Calculated properties

We ran rSCAN on Mg3HgSe2Te2 [R3m] and found that its calculated minimum direct band gap is 0.877 eV. When KLiS [#194] is calculated with DFT-LDA, the calculated minimum direct band gap is 2.892 eV. We ran GW (G0W0@HSE06) on Au2BrI [P-421m] (-1% uniaxial strain along [110]) and found that its calculated minimum direct band gap is 2.754 eV. When BaMg2O3 [#71] (under biaxial strain of +1.6% in the (100) plane) is calculated with SG4, the calculated minimum direct band gap is 3.147 eV. When MgZn5Se2Te4 [#156] is calculated with DD-RSH-CAM, the calculated minimum direct band gap is 2.142 eV. We ran GGA-PBEsol on ordered In0.5Al0.25Ga0.25P0.5Sb0.5 [#6] (remark: doubtful: the gap is so narrow that the bands may be crossed or inverted) and found that its calculated minimum direct band gap is 0.052 eV. We ran TASK on Zr2PbGeS6Se2 [#8] (under biaxial strain of +0.5% in the (100) plane) and found that its calculated minimum direct band gap is 1.273 eV. We ran HSE06 hybrid DFT on scheelite SrWO4 [I41/a] and found that its calculated minimum direct band gap is 5.483 eV.